DFT results

- Lu3ZrO (Pm-3m): PBEsol average volume per atom 20 Å³/atom
- PdIn2 (P4/mmm): r2SCAN ρ(300 K) 11 μΩ-cm